1. SiHI(ads) → SiI(ads) + H(ads) on Si-terminated Mo3Si(110): RPBE//rev-vdW-DF2 (remark: not checked against measurements) ΔE of reaction with adsorbates at infinite separation 0.08 eV
2. MoO2Br on the (110) surface of molybdenum: detailed balance with unit sticking on rev-vdW-DF2 (remark: this method missed its lab check on binding energies; some starts fell apart, so it may be short-lived) lg(k_des/s⁻¹) at T = 200 °C -40.3, lg(k_des/s⁻¹) at T = 300 °C -30.0, lg(k_des/s⁻¹) at T = 400 °C -22.8
3. ZrCo2Si2 in I4/mmm, #139, r2SCAN structure: r2SCAN + spin-orbit coupling + Boltzmann transport with a constant mean free path (remark: the same calculation in r2SCAN missed its lab check) 295 K Hall concentration (unsigned, from the mean Hall coefficient) 23.2 ×10²² cm⁻³, Hall mobility per nanometre of carrier mean free path (T = 295 K) 0.208 cm²/Vs
4. fragmentation of adsorbed CHOH into CH and OH adspecies on Al-terminated Al3Ta(110): RPBE//rev-vdW-DF2 barrier height from the adsorbed reactant to the transition state 0.04 eV